First-principles data

At the r²SCAN level, neutral V_P in Au2BaP4 (Fddd, No. 70) (P-rich) shows a formation energy of 1.74 eV.
According to r²SCAN, the (110) surface of Y2Ir2O7 (Fd-3m) (ending in half a plane of O over YIr and, on the other side, ending in half a plane of O over YIrO3) has an averaged surface energy E_surf of 1.85 J/m2 and an azimuthally averaged mean surface stress (tensile > 0) of 0.1 N/m.
According to HSE06, the V_La–Sr_La complex in hexagonal lanthana (remark: the host may rearrange around Sr_La–v_La(0)) has a metastable (0/-) CTL above the VBM of 1.34 eV and a metastable (0/-) CTL below the CBM of 3.96 eV.
According to r²SCAN+rVV10, the (0001) surface plane of Bi2GeSe4 (R-3m, No. 166) (Se termination above Bi, from the bulk band edges) has an electron affinity χ of 4.91 eV.
At the HSE06 level, the (01-12) surface of KNaSO4 (P-3m1) (ending in 2 O over O, from the bulk band edges) shows an E_vac − E_VBM of 6.43 eV.
At the HSE06 level, the (11-20) surface plane of BaO4Sn3 (P-62c, No. 190) (half a layer of Sn termination above half a layer of O, half a layer of Sn and BaO, from the bulk band edges) shows an electron affinity χ of 1.86 eV.
According to r²SCAN, a chemically disordered alloy of B0.033In0.967N (P63mc, No. 186) has a formation enthalpy of -0.09 eV/atom.
According to r²SCAN, the (010) surface of PtGeSe (Pca21) (ending in Se over Pt, from the bulk band edges) has an E_vac − E_VBM of 5.75 eV.
According to r²SCAN with HSE06 band edges, Cr_Ga in α-Ga4GeO8 (C2/m, No. 12) (site 4i at 0.24 0 0.64) (remark: further charges may be stable) has a number of unpaired electrons per defect of charge +1 of 2 and a number of unpaired electrons per defect of charge 0 of 3.
At the r²SCAN level, a chemically disordered alloy of Ru0.367Ga0.633P (F-43m, No. 216) shows an atomic volume of 19.3 Å³ per atom.
At the r²SCAN level, dilute B_Ge in Ge6Mn6Zr (P6/mmm, No. 191) (remark: with a chemical potential of 0.0 eV for the replaced atom) shows a ΔH_sol (elemental solute reference) of 1.21 eV.
According to r²SCAN, Ca on Zr's site next to Mg on Zr's site in monoclinic ZrO2 (P21/c) (remark: the host may rearrange around Ca_Zr–Mg_Zr(-1); the host may rearrange around Ca_Zr–Mg_Zr(-2)) has a (-/2-) CTL above the VBM of 0.68 eV.
According to r²SCAN+rVV10, the (001) surface plane of BaIn2Se4 (Fddd, No. 70) (half a layer of Ba termination above Se, from the bulk band edges) has an E_vac − E_VBM of 4.48 eV.
According to HSE06, the Sr_Hf–Sr_Hf complex in ordered Hf0.5Zr0.5O2 (Pc, No. 7) (an ordered alloy) (remark: the host may rearrange around Sr_Hf–Sr_Hf(0)) has a binding energy of the complex for Sr_Hf^0 + Sr_Hf^0 → (Sr_Hf–Sr_Hf)^0 (positive means attraction) of 0.72 eV.
At the r²SCAN with HSE06 band edges level, interstitial H in In2O3 (Pbcn) (in the growth that favours it most) shows a midgap formation energy of -0.47 eV.
At the HSE06 level, the V_Hf–F_O complex in hafnium orthosilicate (I41/amd, No. 141) (remark: the host may rearrange around F_O–v_Hf(+2); a lower state of F_O–v_Hf(+2) may be missing; the host may rearrange around F_O–v_Hf(+1)) shows a (2+/+) CTL above the VBM of 0.85 eV and a (2+/+) CTL below the CBM of 6.39 eV.